HSE06 hybrid DFT run on AgPd3 (I4/mmm, No. 139) finished: calculated band gap = 0.00 eV
HISS+SOC run on rock-salt radium selenide finished: calculated band gap = 3.12 eV
GW (G0W0 from HSE06) run on BaSeI (Immm, No. 71), with the lattice vectors of BaTeI finished: calculated band gap = 4.12 eV
PBEsol+DMFT run on AlZn2Rh4Hf (P4/mmm, No. 123) finished: calculated band gap = 0.00 eV
PBE0 run on LiSH (lithium bisulfide) (Ama2, No. 40) finished: calculated band gap = 5.39 eV
r2SCAN meta-GGA run on Al2HF5 (C2) finished: calculated band gap = 7.72 eV
HSE06 hybrid DFT run on TiAg (Pm-3m) finished: calculated band gap = 0.00 eV
HISS run on GaAu2BS4 (I-4, No. 82) finished: calculated band gap = 2.10 eV
HSE12s run on SnGe3C2 (Cm, No. 8), 2 GPa finished: calculated band gap = 0.00 eV
TPSS run on ZnCoPtZr (I-4m2, No. 119) finished: calculated band gap = 0.00 eV
HSE06 hybrid DFT run on Zn2P2O7 (C2/c) finished: calculated band gap = 5.96 eV
HSE06 hybrid DFT run on Sc2SbAs (R-3m) finished: calculated band gap = 0.00 eV
vdW-DF3-opt2 run on Ag4SiGeTe6 (Cm, No. 8) finished: calculated band gap = 0.00 eV
DFT (PBEsol) run on AgHfSi (P-6m2, No. 187) finished: calculated band gap = 0.00 eV
HSE06 hybrid DFT run on Zn2Mg3Te5 (I-4m2, No. 119) finished: calculated band gap = 2.63 eV
HSEsol run on ZnSnP2 (zinc tin diphosphide) (P-4m2, No. 115), (001) biaxial strain, ε_∥ = +2%, ε_⊥ = 0 finished: calculated band gap = 1.11 eV [experiment: ZnSnP2 (chalcopyrite, I-42d): band gap = 1.45 eV (300 K, direct, undoped)]